DFT results

[DFT (PBEsol)] SnGePCl, nanosheet, +1.5% biaxial strain in its plane: hole effective mass (harmonic mean over directions) = 0.317 mₑ, strain-induced change in total energy = 1.711 meV atom⁻¹, average in-plane stress (tensile positive) = 1.009 N/m
[DFT (PBE)] trigonal Mg2GeO4 [P-3m1], -0.8% uniaxial strain along [11-20]: hole effective mass (harmonic mean over directions) = 4.793 mₑ, strain-induced change in total energy = 0.341 meV atom⁻¹, uniaxial stress (tension positive) = -1.018 GPa